At the ωB97X-D3(BJ) level, the reactant complex (RC) for RhCl3 + HN(CH3)2 → Rh(N(CH3)2)Cl2 + HCl (protolysis, gas phase) (total electron spin 0) shows a Rh-Cl bond length (bond that breaks during the reaction) of 2.29 Å, a Mayer bond order of the reaction's scissile Rh–Cl bond of 0.86, a H-N bond length (bond that breaks during the reaction) of 1.02 Å, a Mayer bond order of the reaction's scissile H–N bond of 0.93, a separation of the rhodium and nitrogen atoms between which the reaction forms a bond of 1.97 Å and a Mayer bond order of the Rh–N bond formed in the reaction of 0.76. At the PBEsol on r²SCAN geometries level, Hf substituting for Zr in ZrC (zirconium carbide) [Fm-3m, No. 225] (chemical potentials bounded by the elemental phases or spontaneous vacancy formation, competing compounds not considered) (remark: not checked against measurements) shows a solution energy of Hf under Zr-rich conditions, relative to bulk Hf of -1.02 eV and a solution energy of Hf under C-rich conditions, relative to bulk Hf of -1.99 eV. According to HSE06, a normal Ge-Ge bond near the interface between nitrided GeO2 and Ge(001) (1.1 Å into the Ge from interface 2, at a site bonded to 3 Ge + 1 N) (remark: one site in one model; a metastable level; its rebonding leaves an atom further out short of a bond; this method missed its lab check) has an Et − Ev (+2/+1), Ge of 0.11 eV, a thermodynamic transition level (+2/+1), energy below the conduction band minimum of Ge of 0.56 eV, a thermodynamic transition level ε(+2/+1) relative to the valence band maximum of amorphous GeO2 of 3.45 eV and an energy from the +2/+1 transition level up to the amorphous GeO2 CBM of 1.73 eV. At the PBEsol at r²SCAN's lattice level, the H-F pair (H_i–F_O) in cubic scandium oxide [Ia-3, No. 206] (charge 0, C1 symmetry, local vibrational mode: the 3rd highest of 3) shows a harmonic vibrational frequency (80-site supercell, single k-point) of 908 cm⁻¹.